## beta-gallium(III) oxide, In–N defect pair (In_Ga–N_O)
r2SCAN results
pair binding energy for (In_Ga-N_O)^• formed from In_Ga^× + N_O^• (energy released on pairing): -0.11 eV
pair binding energy for (In_Ga-N_O)^× formed from In_Ga^× + N_O^× (energy released on pairing): -0.13 eV
pair binding energy for (In_Ga-N_O)′ formed from In_Ga^× + N_O′ (energy released on pairing): -0.05 eV

## gallium(III) nitride (GaN), B–Li defect pair (B_Ga–Li_Ga)
HSE06 results
pair binding energy for (B_Ga-Li_Ga)^× formed from B_Ga^× + Li_Ga^× (energy released on pairing): 0.53 eV
pair binding energy for (B_Ga-Li_Ga)′ formed from B_Ga^× + Li_Ga′ (energy released on pairing): 0.41 eV
pair binding energy for (B_Ga-Li_Ga)′′ formed from B_Ga^× + Li_Ga′′ (energy released on pairing): 0.19 eV

## monoclinic HfO2 (space group P21/c), vacancy of Hf next to a vacancy of O
PBE0 results
remark: the host may rearrange around v_Hf–v_O(+1); the host may rearrange around v_Hf(-1)
pair binding energy for (V_Hf-V_O)^• formed from V_Hf′ + V_O^•• (energy released on pairing): 1.95 eV

## zinc(II) selenide (ZnSe), In–vacancy defect pair (In_Zn–V_Zn)
HSE06 results
remark: the host may rearrange around In_Zn–v_Zn(+1); the host may rearrange around v_Zn(+1)
pair binding energy for p-type limit, EF = Ev (energy released on pairing): 0.22 eV